Task: estimate the DFT-r2SCAN result for the carbon-vacancy pair (C$_{\mathrm{N}}$–V$_{\mathrm{N}}$) in w-aluminium nitride (in its lowest form at each charge) (remark: not checked against measurements).
Answer: lowest principal value of the elastic dipole (positive if it expands the crystal) (charge +1, Fermi level at the valence band top) 6.7 eV, middle principal value of the elastic dipole (positive if it expands the crystal) (charge +1, Fermi level at the valence band top) 6.8 eV and highest principal value of the elastic dipole (positive if it expands the crystal) (charge +1, Fermi level at the valence band top) 11.0 eV

Q: What does PBEsol with a finer k-mesh on r2SCAN+rVV10 geometries give for an orthorhombic (Pca2_1) Hf$_{0.5}$Zr$_{0.5}$O$_2$(001) ferroelectric capacitor with Mo(110) electrodes at zero bias (8 cation planes thick, ordered alloy, bcc Mo strained to fit the film, abrupt single-domain model, polarization counted from cubic fluorite, with Nb in place of all the outermost cations and 1/2 O added for each outermost cation at its top interface, polarized toward the top interface) (remark: the same calculation in HSE06 missed its lab check)?
A: The electron barrier (interface that the polarization points away from) is 1.42 eV, the electron barrier (interface that the polarization points toward) is 1.40 eV, the hole barrier (interface that the polarization points away from) is 2.61 eV and the hole barrier (interface that the polarization points toward) is 2.64 eV.

Q: What does r2SCAN + T-matrix and Boltzmann transport give for Sc on In's site in zinc-blende InAs (F-43m) (neutral, 1e20 defects/cm³) (remark: this method missed its lab check; the host's gap nearly or wholly closes in this functional)?
A: The lattice thermal conductivity at 300 K (with only the defect's mass change) is 20.4 W/(m K) and the lattice thermal conductivity at 300 K (with only the defect's force-constant change) is 16.6 W/(m K).

Q: What does DFT-r2SCAN give for the bound vacancy–bromine pair in W (wolfram) (Im$\bar{3}$m, No. 229) (Br next to 14 W, including the vacancy's formation, Br taken from Br2 gas) (remark: not checked against measurements)?
A: The solution energy (without zero-point energy) is 4.97 eV and the solution energy (with zero-point energy) is 4.97 eV.